Computed values

In4 S4 Se4 Ti1 (R3m, rhombohedral) by r²SCAN+rVV10 => elastic shear modulus 25 GPa, tensile modulus 66 GPa
Ir2 Pd1 Ru1 Te8 (P-1, triclinic) by r²SCAN+rVV10 => elastic shear modulus 48 GPa, tensile modulus 123 GPa
Ac1 Ge2 Ru2 (Fddd, orthorhombic) by r2SCAN => elastic shear modulus 42 GPa, tensile modulus 114 GPa
rock-salt NaF (Fm-3m) by r²SCAN+rVV10 => elastic shear modulus 37 GPa, tensile modulus 91 GPa [lab value: shear modulus 30.7 GPa, Young's modulus 77 GPa (cubic, polycrystal, 293 K)]
Ca1 Hg1 O2 (R-3m, rhombohedral) by r2SCAN => elastic shear modulus 17 GPa, tensile modulus 47 GPa
B6Sb (P-3m1) by r2SCAN => elastic shear modulus 32 GPa, tensile modulus 76 GPa
HoAsO4 (I41/a) by r²SCAN+rVV10 => elastic shear modulus 84 GPa, tensile modulus 218 GPa
V3Ru2Au2 (I4/mmm) by r2SCAN => elastic shear modulus 68 GPa, tensile modulus 180 GPa